DFT results

Formula  Space group  Theory  Remark  Result
Ca2Pd2Cu  Fdd2  SevenNet-0 (machine-learned potential)  -  G_H 17.04 GPa; modulus of elasticity (Hill average) 46.33 GPa; Poisson's ratio (Hill) 0.359; v_L (polycrystal) 3.739 km/s; v_t (polycrystal) 1.751 km/s; Debye temperature from elastic constants 211.7 K
V6W5Mo  Immm  PET-MAD-S 1.6 (machine-learned potential)  -  G_H 71.71 GPa; modulus of elasticity (Hill average) 192.6 GPa; Poisson's ratio (Hill) 0.343; v_L (polycrystal) 4.891 km/s; v_t (polycrystal) 2.393 km/s; Debye temperature from elastic constants 327.4 K
SrRuFeO6  P312  PBEsol  doubtful  G_H 44.60 GPa; modulus of elasticity (Hill average) 117.5 GPa; c11 227.1 GPa; c12 118.2 GPa; c13 64.91 GPa; c33 109.5 GPa
Ag3Al2GaS6  P31m  vdW-DF3-opt2  -  G_H 29.46 GPa; modulus of elasticity (Hill average) 78.47 GPa; max. Γ phonon freq. (computed cell) 409.9 cm⁻¹; Poisson's ratio (Hill) 0.332; v_L (polycrystal) 4.948 km/s; v_t (polycrystal) 2.482 km/s
ordered Zn0.2Cd0.8Se0.8S0.2  I-4  PET-MAD-S 1.6 (machine-learned potential)  -  G_H 17.85 GPa; modulus of elasticity (Hill average) 48.14 GPa; c11 72.09 GPa; c12 40.57 GPa; c13 46.24 GPa; c33 66.99 GPa
PbCd3SeS3  Cm  PET-MAD-S 1.6 (machine-learned potential)  -  G_H 14.03 GPa; modulus of elasticity (Hill average) 37.30 GPa; max. Γ phonon freq. (computed cell) 316.2 cm⁻¹; formation energy referenced to the Cm phases of PbCd3S4 and PbCd3Se4 0.251 meV/atom; Poisson's ratio (Hill) 0.329; v_L (polycrystal) 3.148 km/s
ZrCrB  P4/nmm  SevenNet-0 (machine-learned potential)  -  G_H 38.17 GPa; modulus of elasticity (Hill average) 102.9 GPa; c11 196.8 GPa; c12 175.8 GPa; c13 83.99 GPa; c33 96.67 GPa
Ti8FeCo3In4  P1  PET-OMat-S (machine-learned potential)  -  G_H 38.77 GPa; modulus of elasticity (Hill average) 102.8 GPa; max. Γ phonon freq. (computed cell) 286.7 cm⁻¹; formation energy referenced to the C2/m phases of Ti2CoIn and Ti2FeIn 2.552 meV/atom; Poisson's ratio (Hill) 0.326; v_L (polycrystal) 4.769 km/s
MnGaAl  Amm2  MACE-MPA-0 (machine-learned potential)  -  G_H 54.41 GPa; modulus of elasticity (Hill average) 134.7 GPa; Poisson's ratio (Hill) 0.238; v_L (polycrystal) 5.564 km/s; v_t (polycrystal) 3.263 km/s; Debye temperature from elastic constants 423.7 K
Cs2CaZn2Se4  C2/m  r2SCAN  -  G_H 17.02 GPa; modulus of elasticity (Hill average) 42.35 GPa; Poisson's ratio (Hill) 0.244; v_L (polycrystal) 3.292 km/s; v_t (polycrystal) 1.914 km/s; Debye temperature from elastic constants 203.7 K
Fe2Co2Pd  I4/mmm  PET-OMat-S (machine-learned potential)  -  G_H 63.64 GPa; modulus of elasticity (Hill average) 169.6 GPa; c11 218.8 GPa; c12 131.8 GPa; c13 155.4 GPa; c33 197.2 GPa
Ca2Cu3Al  P63/mmc  PET-MAD-S 1.6 (machine-learned potential)  -  G_H 26.31 GPa; modulus of elasticity (Hill average) 68.62 GPa; c11 91.86 GPa; c12 37.09 GPa; c13 37.48 GPa; c33 121.4 GPa
GaSeF  Pnnm  SevenNet-l3i5+D3(BJ) (machine-learned potential)  -  G_H 16.93 GPa; modulus of elasticity (Hill average) 42.36 GPa; Poisson's ratio (Hill) 0.251
Pb3Se2S  Cmcm  SOGGA  -  G_H 23.33 GPa; modulus of elasticity (Hill average) 61.26 GPa; max. Γ phonon freq. (computed cell) 186.5 cm⁻¹; Poisson's ratio (Hill) 0.313; v_L (polycrystal) 3.232 km/s; v_t (polycrystal) 1.687 km/s
CoNi5Al9  R3  PET-OMat-S (machine-learned potential)  -  G_H 80.74 GPa; modulus of elasticity (Hill average) 201.4 GPa; max. Γ phonon freq. (computed cell) 392.4 cm⁻¹; formation energy referenced to the P-3m1 phases of Co2Al3 and Ni2Al3 -3.242 meV/atom; Poisson's ratio (Hill) 0.247; v_L (polycrystal) 7.091 km/s
BaGa4O7  Pmn21  PBEsol  -  G_H 23.81 GPa; modulus of elasticity (Hill average) 57.76 GPa; Poisson's ratio (Hill) 0.213
Ba4H4Se4I3Br  Cm  PET-OMat-S (machine-learned potential)  -  G_H 4.62 GPa; modulus of elasticity (Hill average) 12.50 GPa; max. Γ phonon freq. (computed cell) 2361 cm⁻¹; formation energy referenced to the P63mc phases of BaHSeI and BaHSeBr 2.217 meV/atom; Poisson's ratio (Hill) 0.352; v_L (polycrystal) 2.303 km/s
Mn4Ir2Co4CuAuAl4  I-42m  PET-OMat-S (machine-learned potential)  -  G_H 70.72 GPa; modulus of elasticity (Hill average) 186.1 GPa; max. Γ phonon freq. (computed cell) 338.8 cm⁻¹; formation energy referenced to the P-4m2 phases of Mn2IrCo2CuAl2 and Mn2IrCo2AuAl2 -0.557 meV/atom; Poisson's ratio (Hill) 0.316; v_L (polycrystal) 5.212 km/s
Ba2CaB2Se6  C2/m  PET-OMAD-S (machine-learned potential)  -  G_H 14.49 GPa; modulus of elasticity (Hill average) 38.12 GPa; max. Γ phonon freq. (computed cell) 739.8 cm⁻¹; Poisson's ratio (Hill) 0.315; v_L (polycrystal) 3.415 km/s; v_t (polycrystal) 1.773 km/s
TiSi2C3  P3m1  PET-MAD-S 1.6+D3(BJ) (machine-learned potential)  -  G_H 120.7 GPa; modulus of elasticity (Hill average) 300.9 GPa; c11 420.7 GPa; c12 102.0 GPa; c13 74.73 GPa; c33 435.2 GPa
SrInClBr2  P21/m  PET-OMAD-S (machine-learned potential)  -  G_H 6.61 GPa; modulus of elasticity (Hill average) 17.37 GPa; Poisson's ratio (Hill) 0.313; v_L (polycrystal) 2.452 km/s; v_t (polycrystal) 1.279 km/s; Debye temperature from elastic constants 133.3 K
TaNb3Ru5Co  Cm  PET-OMat-S (machine-learned potential)  -  G_H 92.40 GPa; modulus of elasticity (Hill average) 245.4 GPa; max. Γ phonon freq. (computed cell) 237.6 cm⁻¹; formation energy referenced to the C2/m phases of Nb4Ru5Co and Ta4Ru5Co -4.510 meV/atom; Poisson's ratio (Hill) 0.328; v_L (polycrystal) 5.706 km/s
Y6GaTe5  C2/m  PET-OMat-S (machine-learned potential)  -  G_H 26.68 GPa; modulus of elasticity (Hill average) 68.74 GPa; Poisson's ratio (Hill) 0.288; v_L (polycrystal) 3.901 km/s; v_t (polycrystal) 2.128 km/s; Debye temperature from elastic constants 229.6 K
YLuCl2F4  I4/mmm  PET-MAD-S 1.6 (machine-learned potential)  -  G_H 26.79 GPa; modulus of elasticity (Hill average) 70.62 GPa; max. Γ phonon freq. (computed cell) 579.5 cm⁻¹; Poisson's ratio (Hill) 0.318